Simulation summary

Ni(111) with adsorbed CCHNC by rev-vdW-DF2 => shortest bond from adsorbate C to surface Ni 1.88 Å, C-C bond length within the adsorbate 1.41 Å, C-H bond length within the adsorbate 1.09 Å, longest C-N bond length within the adsorbate 1.35 Å